Calculated properties

formula & symmetry & case & functional & remark & enthalpy of formation [eV per atom] & experiment \\
\hline
K$_{3}$Cl$_{2}$Br & Immm & - & SCAN & doubtful: it includes the strain energy of another functional's geometry & -2.18 & - \\
BaLu$_{2}$Ti & P$\bar{6}$m2 & - & DFT-PBEsol & - & 0.33 & - \\
MgCd$_{2}$Te$_{3}$ & P3m1 & - & PBE+D3 & - & -0.57 & - \\
TaC & P6$_{3}$/mmc & starting prototype: wurtzite & DFT-PBE & - & -0.48 & TaC (Fm-3m): formation enthalpy -34 kcal/mol, or -0.737 eV/atom (298 K) \\
Y$_{3}$In$_{5}$N$_{8}$ & Cmm2 & - & PW91 & doubtful: it includes the strain energy of another functional's geometry & -0.65 & - \\
HfSi$_{5}$C$_{3}$Ge$_{3}$ & Pm & - & DFT-PBEsol & - & 0.20 & - \\
Nb$_{2}$CuAl & Pmmm & - & DFT-r2SCAN & - & -0.16 & - \\
AuBiTe$_{2}$ & P3m1 & - & DFT (LDA) & doubtful: it includes the strain energy of another functional's geometry & 0.08 & - \\
Au2Sb & P4/nmm & - & DFT-r2SCAN & doubtful: it includes the strain energy of another functional's geometry & 0.07 & - \\
cubic spinel AgIn$_{5}$S$_{8}$ & F$\bar{4}$3m & - & DFT-PBEsol & - & -0.56 & - \\
CdPbTe$_{2}$ & P3m1 & - & DFT-PBEsol & - & -0.22 & - \\
BaSrZr2O6 & Cmmm & - & MACE-MPA-0 (machine-learned potential) & - & -3.37 & - \\